Computed values

crystal	symmetry	system	functional	result
CaMg₂	P6₃/mmc	neutral Mg on the Ca site, 36 atoms per supercell	GGA-PBEsol	density of electronic states g(E) within roughly 0.4 eV on either side of the Fermi level 0.647 states/eV per atom
Ge₃HfSi₂N₈	C2	-	DFT-LDA	average distance between Si and its 4 nearest neighbours 1.736 Å; average distance between Hf and its 4 nearest neighbours 2.016 Å
Hf2SeTe3	P3m1	As substituting for Te (site 3 of 3), 1 in 12	r2SCAN+rVV10	substitutional energy 0.9 eV
hafnium zirconate	I4₁/a	-	r²SCAN	mean atomic volume 11 Å^3/atom
sinoite (disilicon dinitride oxide)	-	(1 1 0) facet, slab thickness = 18.7 Å	PBE+D3(BJ)	ionisation energy 6.5 eV
In2Ga4Se3S3	Cm	Si substituting for Ga (next to 1 In, 2 S and 1 Se), 8.33% Si	r2SCAN+D3(BJ)	a-axis lattice constant 19.51 Å; unit-cell parameter b 3.767 Å; unit-cell parameter c 8.284 Å; doped-site bond distance d_avg, averaged over the 4 nearest neighbours 2.332 Å; relative variation of the volume per atom -0.211 %
K₂PtC₂	P3̄m1	-	r²SCAN	mean atomic volume 24 Å^3/atom
ScAlN₂	R3̄m	Sn-on-Al substitution, 1 of 7 replaced	vdW-DF-C09	calculated largest gap near EF 0.959 eV; calculated energy separation between the highest filled and lowest empty states 0.000 eV